1. wurtzite Al0.86Sc0.14N(0001) slab between two WSi2(110) contacts held at equal potential, 8 cation planes thick, ordered alloy with zigzag chains of the rarer cation, tetragonal WSi2 strained to fit the film, abrupt single-domain model, at the interface that the polarization points away from: r2SCAN+rVV10 (remark: not checked against measurements; the electrode is strained by up to 7.7%; an electrode reconstructed) areal density of contacts from the film's Al to the electrode's Si 1.6 per nm², shortest length of contacts from the film's Al to the electrode's Si 2.67 Å, mean length of contacts from the film's Al to the electrode's Si 2.67 Å, areal density of contacts from the film's Sc to the electrode's Si 1.6 per nm², shortest length of contacts from the film's Sc to the electrode's Si 2.68 Å, mean length of contacts from the film's Sc to the electrode's Si 2.68 Å